When YInS2 (R3m) is calculated with GGA-PBEsol, the volume per atom is 24.6 A^3/atom.